Ga4TiIr5O20 (Cmmm) was studied in DFT-r2SCAN, where its E_f equals -1.47 eV/atom.